* NiPtTi2Ge2 [No. 160], -2% [0001] uniaxial strain: PBEsol+DMFT largest lasting moment of a d shell in the paramagnet 0.064 μB, largest instantaneous moment of a d shell 1.602 μB
* PdCaF6 [No. 225], lattice parameters set to SrPdF6 values: DFT (PBEsol) lowest optical phonon at the zone centre (negative if imaginary) 62.32 cm⁻¹, mean electronic relative permittivity 2.261, long-wavelength refractive index (mean over directions) 1.504, birefringence (extraordinary less ordinary index) 0.000
* SnSiO4 [No. 65]: DFT (PBEsol) calculated smallest direct gap 2.071 eV
* Al2Li2SeS3 [No. 5]: optB88-vdW (remark: doubtful: it includes the strain energy of another functional's geometry) formation energy -1.43 eV/atom
* GeSi2 [No. 74], -1% [010] uniaxial strain: TASK calculated smallest direct gap 1.506 eV
* ZnMgO2 [No. 141], -0.8% [001] uniaxial strain: hybrid DFT (HSE06) calculated band gap 3.78 eV; vs experimental value: Mg0.5Zn0.5O (alloy): band gap = 4.5 eV (film, metastable solid solution)
* GaAlW2S8 [No. 8], +4.5% shear deformation between [010] and [100]: DFT (PBEsol) density of states within about 0.4 eV of the Fermi level 0.194 states/eV per atom, energy relative to the unstrained cell 5.383 meV/atom, shear stress 2.119 GPa
* Cd2SiTe4 [No. 121]: DFT (PBEsol) shear modulus (Hill average) 12.09 GPa, Young's modulus (Hill average) 31.31 GPa, elastic constant C11 40.88 GPa, elastic constant C12 13.32 GPa, elastic constant C13 22.26 GPa
* HCoO2 [No. 36]: hybrid DFT (HSE06) calculated band gap 3.36 eV
* YLa3O [No. 221]: DFT (PBEsol) volume 26.4 Å³/atom
* ZnMgS2 [No. 59]: hybrid DFT (HSE06) (remark: doubtful: it includes the strain energy of another functional's geometry) formation energy -1.09 eV/atom
* LiAlCl4 [I-4]: PBEsol+D3 calculated band gap 5.66 eV
* Cu2SnTe3 [Imm2], at 1.5 GPa: DFT (r2SCAN) density of states within about 0.2 eV of the Fermi level 0.082 states/eV per atom
* SrGaN [P4/nmm]: optB88-vdW (remark: without LO-TO splitting) highest zone-center phonon frequency 658 cm-1
* ScAg5F8 [No. 12]: DFT (PBEsol) shear modulus (Hill average) 6.16 GPa, Young's modulus (Hill average) 17.64 GPa, Poisson's ratio (Hill average) 0.433, longitudinal speed of sound in a polycrystal 3.027 km/s, transverse speed of sound in a polycrystal 1.040 km/s
* SnCd2SSe2 [No. 156]: DFT (r2SCAN) mean electron effective mass 0.67 m_e
* Sc2RbCl7 [No. 65], (001) in-plane biaxial strain of +1.5%: r2SCAN+D3(BJ) volume 26.7 Å³/atom
* Zn4SeTe3 [No. 160]: hybrid DFT (HSE06) calculated band gap 1.57 eV
* CaAuAgGeTe4 [No. 82]: DFT (r2SCAN) hole mass (harmonic mean over directions) 0.284 m_e
* Al3Ni2 [No. 139]: DFT (PBEsol) density of states within about 0.4 eV of the Fermi level 0.276 states/eV per atom
* TlAgSe2 [No. 166], (11-20) in-plane biaxial strain of -1.2%: PET-MAD-S 1.6 (machine-learned potential) lowest optical phonon at the zone centre (negative if imaginary) 50.01 cm⁻¹
* Co3AlGe2 [No. 191], lattice parameters set to SnCo3Ge2 values: r2SCAN+rVV10 net magnetic moment 0.08 μB/atom
* GaPdHfLi [No. 216]: PET-OMAD-S+D3(BJ) (machine-learned potential) shear modulus (Hill average) 52.76 GPa, Young's modulus (Hill average) 139.9 GPa, elastic constant C11 166.0 GPa, elastic constant C12 117.5 GPa, elastic constant C44 88.16 GPa, Poisson's ratio (Hill average) 0.326
* AgZrHf [No. 107]: DFT (r2SCAN) lattice constant a 3.234 Å, lattice constant c 11.98 Å, density 10.01 g/cm³, mean distance to the nearest neighbour 2.999 Å